Simulation summary

At the DFT-r2SCAN level, the (101) surface of Cr5Ge3 [I4/mcm] (ending in Cr over Ge) shows an averaged surface energy E_surf of 1.06 J/m^2 and an average isotropic surface stress (positive = tensile) of 1.0 N/m.

According to DFT-r2SCAN, the (10-10) surface of Zr3Cu4Si2 [P-62m] (ending in half a plane of Cu over Si and, on the other side, ending in half a plane of Cu over ZrCu2) has an averaged surface energy E_surf of 2.17 J/m^2 and an average isotropic surface stress (positive = tensile) of 1.4 N/m.

At the DFT-r2SCAN level, the (100) surface of tetragonal Fe2B [I4/mcm] (ending in B over Fe and, on the other side, ending in Fe over Fe) shows an averaged surface energy E_surf of 3.25 J/m^2 and an average isotropic surface stress (positive = tensile) of 3.4 N/m.

According to DFT-r2SCAN, the Y₃Au₂ (100) surface [P4/mbm] (Y termination above Au and, on the other side, Au termination above Y) has an averaged surface energy E_surf of 1.16 J/m^2 and an average isotropic surface stress (positive = tensile) of 0.5 N/m.

According to r2SCAN+rVV10, the (110) surface of ZnSnSbP [Cc] (ending in Zn over P and, on the other side, ending in Sb over Zn) has an averaged surface energy E_surf of 0.76 J/m^2 and an average isotropic surface stress (positive = tensile) of 1.2 N/m.

According to DFT-r2SCAN, the DyCoIn₅ (001) surface [P4/mmm] (2 In termination above Co and, on the other side, DyIn termination above 2 In) has an averaged surface energy E_surf of 0.92 J/m^2 and an average isotropic surface stress (positive = tensile) of 1.7 N/m.

At the DFT-r2SCAN level, the MgAg₃Zn₄ (011) surface [Immm] (Zn termination above Ag) shows an averaged surface energy E_surf of 1.10 J/m^2 and an average isotropic surface stress (positive = tensile) of 0.8 N/m.

At the DFT-r2SCAN level, the (100) surface of YNi6Si6 [P-4b2] (ending in half a plane of Y over Ni) shows an averaged surface energy E_surf of 1.78 J/m^2 and an average isotropic surface stress (positive = tensile) of 2.1 N/m.

At the DFT-r2SCAN level, the cristobalite-type boron arsenate (301) surface (2 O (out of 3 O) termination above B and, on the other side, O (out of 3 O) termination above AsO) shows an averaged surface energy E_surf of 1.33 J/m^2 and an average isotropic surface stress (positive = tensile) of 0.1 N/m.

At the DFT-r2SCAN level, the DyOs₂Si₂ (001) surface [I4/mmm] (Si termination above 2 Os and, on the other side, Dy termination above Si) shows an averaged surface energy E_surf of 1.77 J/m^2 and an average isotropic surface stress (positive = tensile) of 0.2 N/m.

According to DFT-r2SCAN, the MgBeO₂ (110) surface [Pna2₁] (BeO termination above BeO and, on the other side, O termination above Be, O and Mg) has an averaged surface energy E_surf of 1.35 J/m^2, an energy of occupied surface states above the valence band maximum of 0.15 eV, an empty surface state depth below EC of 1.01 eV and an average isotropic surface stress (positive = tensile) of -0.6 N/m.

At the r2SCAN+rVV10 level, the ordered Mg₀.₂Cd₀.₈S (132) surface [I4̄] (MgCd₄S₅ termination above MgCd₄S₅) shows an averaged surface energy E_surf of 0.63 J/m^2 and an average isotropic surface stress (positive = tensile) of 0.1 N/m.

According to DFT-r2SCAN, the filled skutterudite LaFe₄P₁₂ (110) surface (P termination above 2 P and, on the other side, 2 P termination above Fe₂P₂) has an averaged surface energy E_surf of 1.61 J/m^2 and an average isotropic surface stress (positive = tensile) of -0.3 N/m.

According to DFT-r2SCAN, the YNi₄In (111) surface [F4̄3m] (half a layer of In termination above Ni and, on the other side, half a layer of In termination above 3 Ni) has an averaged surface energy E_surf of 1.76 J/m^2 and an average isotropic surface stress (positive = tensile) of 1.9 N/m.

According to DFT-r2SCAN, the (001) surface of Eu5Sn3H [I4/mcm] (ending in 2 Eu over SnH and, on the other side, ending in EuSn2 over 2 Eu) has an averaged surface energy E_surf of 0.91 J/m^2 and an average isotropic surface stress (positive = tensile) of 0.7 N/m.

According to DFT-r2SCAN, the AgAu₃Zn₂ (010) surface [Cmmm] (Zn termination above Au and, on the other side, AgAu termination above Zn) has an averaged surface energy E_surf of 0.93 J/m^2 and an average isotropic surface stress (positive = tensile) of 2.4 N/m.